{"formula": "orthorhombic Sc2Te4Zr", "sg": "Cmmm", "xc": "DFT-PBEsol", "compression modulus [GPa]": 55}
{"formula": "monoclinic Cd5SSe3Te2Zn", "sg": "Cm", "xc": "Stillinger-Weber (force field)", "compression modulus [GPa]": 54}
{"formula": "orthorhombic SnTaV2", "sg": "Cmcm", "case": "-1.5% biaxial strain in the (001) plane", "xc": "revTPSS", "DOS near EF (about ±0.2 eV) [states/eV per atom]": 0.869}
{"formula": "Ba3HfZrTiO9", "sg": "P3m1", "xc": "r²SCAN+D3(BJ)-ATM", "average electron effective mass [m0]": 0.72}
{"formula": "trigonal B2C8HgP8", "sg": "P-3m1", "xc": "HSE06+D3(BJ)", "frequency of the lowest Γ-point optical mode (negative values denote imaginary frequencies) [cm⁻¹]": -55.95}
{"formula": "rhombohedral BaO6Sc2Sn", "sg": "R3", "xc": "DFT-r2SCAN", "atomic volume [Å^3/atom]": 13.4}
{"formula": "cubic BeHg3S4", "sg": "P-43m", "xc": "PET-OMat-S (machine-learned potential)", "frequency of the lowest Γ-point optical mode (negative values denote imaginary frequencies) [cm⁻¹]": 31.50, "Tr(κL)/3 at room temperature [W/mK]": 1.026, "isotropic average of the lattice thermal conductivity tensor at room temperature in the absence of isotopic disorder [W/mK]": 1.028}
{"formula": "tetragonal Al2HfMn3", "sg": "P4/mmm", "case": "+3.6% shear strain between [100] and [001]", "xc": "DFT-r2SCAN", "computed Eg [eV]": 0.00}